DFT results

a-InGaZnO4 at a low density of 5.53 g/cm³, O atom (bonded to 2 Ga and 1 Zn; 3.68 Å from the defect) at an O vacancy holding two H (charge +2; as one H on metal and a hydroxyl; the missing O was bonded to 2 In and 1 Zn; nearest metals In at 2.1 Å, In at 2.1 Å, Zn at 2.6 Å, Zn at 3.6 Å and Zn at 3.6 Å); LAK on r²SCAN geometries (remark: such values missed their lab check; a learned potential made the glass); C_Q(¹⁷O) 4.64 MHz
a-In-Zn-O (cation ratio In:Zn = 1:1), O atom (bonded to 3 In and 1 Zn at 2.09 to 2.34 Å), no defects, quench #4; r²SCAN with semicore states (remark: such values missed their lab check; a learned potential made the glass); C_Q(¹⁷O) 3.47 MHz
amorphous phase of In-Ga-Zn-O with 4:2:3 cation stoichiometry, O atom (bonded to 3 In and 1 Zn; 2.24 Å from the defect) at interstitial H (charge +1; as a hydroxyl; nearest metals Zn at 2.3 Å, Zn at 2.4 Å, Zn at 2.4 Å, In at 2.5 Å and Ga at 3.0 Å); HSE06 on r²SCAN geometries (remark: such values missed their lab check; a learned potential made the glass); C_Q(¹⁷O) 2.04 MHz
amorphous phase of In-Ga-Zn-O with 2:2:1 cation stoichiometry, O atom (bonded to 1 In, 2 Ga and 1 Zn at 1.93 to 2.43 Å), no defects, quench #5; r²SCAN (remark: such values missed their lab check; a learned potential made the glass); C_Q(¹⁷O) 2.95 MHz; asymmetry parameter η of the electric field gradient tensor 0.78
amorphous In-Ga-Zn oxide (In:Ga:Zn = 1:2:1), O atom (bonded to 3 In; 3.04 Å from the defect) at interstitial H (charge -1; as a hydroxyl; nearest metals Ga at 2.3 Å, In at 2.4 Å, Ga at 2.6 Å, Zn at 2.6 Å and In at 2.6 Å); r²SCAN (remark: such values missed their lab check; a learned potential made the glass; metals trap two of the electrons, and in HSE06 such forms are almost never as stable as charge +1; includes a lasting rearrangement of the glass); C_Q(¹⁷O) 5.14 MHz; asymmetry parameter η of the electric field gradient tensor 0.51
a-Ga-Zn-O (cation ratio Ga:Zn = 5:1), O atom (bonded to 2 Ga and 1 Zn; 3.10 Å from the defect) at an O vacancy (charge +2; the missing O was bonded to 1 Ga and 2 Zn; nearest metals Ga at 2.3 Å, Zn at 2.9 Å, Ga at 2.9 Å, Zn at 2.9 Å and Ga at 3.3 Å); HSE06 on r²SCAN geometries (remark: such values missed their lab check; a learned potential made the glass); C_Q(¹⁷O) 6.87 MHz
a-In-Zn-O (cation ratio In:Zn = 1:2), O atom (bonded to 1 In and 3 Zn; 2.55 Å from the defect) at interstitial H (charge -1; as H on metal; nearest metals Zn at 1.7 Å, Zn at 1.7 Å, Zn at 1.8 Å, Zn at 2.8 Å and In at 3.2 Å); HSE06 on r²SCAN geometries (remark: such values missed their lab check; a learned potential made the glass; it may ionize in a larger cell; usually not the lowest form at this charge); C_Q(¹⁷O) 1.42 MHz
amorphous In-Ga-Zn oxide (In:Ga:Zn = 1:1:4), O atom (bonded to 2 In and 2 Zn; 2.64 Å from the defect) at interstitial H (charge +1; as a hydroxyl; nearest metals Zn at 2.5 Å, In at 2.6 Å, Ga at 2.7 Å, In at 2.8 Å and Zn at 2.9 Å); HSE06 on r²SCAN geometries (remark: such values missed their lab check; a learned potential made the glass); C_Q(¹⁷O) 3.87 MHz